Computed values

## gaseous ZnEt, name: ethylzinc
G0W0@ωB97X-D3(BJ)//ωB97X-D3(BJ) results
remark: not checked against measurements
ionisation energy of occupied level 1, counted from the highest, degenerate levels grouped: 7.1 eV
ionisation energy of occupied level 2, counted from the highest, degenerate levels grouped: 9.6 eV
ionisation energy of occupied level 3, counted from the highest, degenerate levels grouped: 10.5 eV
ionisation energy of occupied level 4, counted from the highest, degenerate levels grouped: 12.5 eV
ionisation energy of occupied level 5, counted from the highest, degenerate levels grouped: 12.9 eV
ionisation energy of occupied level 6, counted from the highest, degenerate levels grouped: 14.3 eV

## gas-phase dissociative electron attachment e⁻ + MnEt(CO)5 → Mn(CO)5 + C2H5⁻
r2SCAN-D4//ωB97X-D3(BJ) results
remark: not checked against measurements
thermodynamic threshold energy at 0 K: 2.01 eV

## TiTaN$_{2}$ (space group I4$_{1}$/amd, #141), O trapped at a vacancy of N, O next to 3 Ta and 3 Ti and 2 N, including the vacancy's formation, O taken from O2 gas, removed N referred to the pure element
r2SCAN+rVV10 on rescaled r2SCAN geometries results
remark: not checked against measurements; the real crystal is probably full of vacancies, unlike this ideal one
energy of solution ΔE$_{sol}$ (ZPE not included): -1.41 eV
energy of solution corrected for zero-point vibrations using r2SCAN frequencies: -1.40 eV

## a-Ru$_{50}$Nb$_{50}$, melt-quenched
DFT-PBEsol results
remark: a learned potential made the glass
closest Nb···Nb contact: 2.58 Å
minimum Nb–Ru interatomic distance: 2.38 Å
closest Ru···Ru contact: 2.43 Å

## arsenic grain-boundary diffusion along the CSL Σ5 (210)[001] symmetric tilt boundary in face-centred cubic rhodium
DFT (r2SCAN) results
remark: this method missed its lab check
energy of substitutional As relative to the lowest-energy As configuration there: 0.00 eV
relative stability of the As_Rh–V_Rh pair (energy above the most stable As state there): 1.16 eV
relative energy of the As interstitial or interstitialcy, referenced to the most stable As state there: 0.57 eV

## aqueous In-P scission with OH⁻ as the etching species (In(OH)$_{2}$(H$_{2}$O)-PH$_{2}$ cluster for InP), 1 further explicit water, etchant at 1 mol/L, an alternative to the lowest path found, hydrolysis
PBE0-D3(BJ)/SMD//B3LYP-D4 results
remark: this method missed its lab check; the vibrations don't confirm a saddle; the metal has fewer neighbors than in many solids, so may react far more easily than its film; the metal may hold too few waters; with so few waters the barrier may be far off; ωB97M-V's barriers on metals are below measured ones
Gibbs energy of activation at 25 °C taken as the largest increase from the reactants or any preceding minimum: 117.1 kJ/mol

## Si–Si bond scission by OH⁻ in water for the silicon model cluster Si(SiH$_{3}$)F$_{2}$–SiH$_{3}$, 6 further explicit waters, etchant at 1 mol/L, associative path
LC-ωPBE-D3(BJ)/SMD//B3LYP-D4 results
remark: this method missed its lab check
free energy of the pre-reaction complex with respect to the isolated reactants at 25 °C: 19.9 kJ/mol
free energy of intermediate 1 (adduct) at 25 °C with respect to the separated reactants: -53.2 kJ/mol
Gibbs free energy of the second intermediate (bond cleaved, new group on the central atom) relative to the separated reactants at 25 °C: 3.8 kJ/mol
relative free energy of TS3 (2 H transfers, 25 °C, isolated reactants = 0): 1.6 kJ/mol
G$_{rel}$ of the product complex (25 °C, reference: infinitely separated reactants): -153.6 kJ/mol

## interstitial H at the C54-TiSi$_{2}$(001)/N-terminated TiN(111) coincidence interface, one solute atom per 1.38 nm², matched at 7:19 surface cells, rotated by 4.2°, TiN strained by -3.1% and -3.6%, with a the shortest axis and c the longest
DFT-PBEsol results
remark: the same calculation in r2SCAN missed its lab check; an idealized interface, with no sites tried inside the TiN; the fracture surfaces are metastable; the conductor would break within itself first
Rice-Wang change in cleavage work per impurity atom (negative when embrittling), impurity left on the TiSi$_{2}$ side of the cleaved interface: -1.18 eV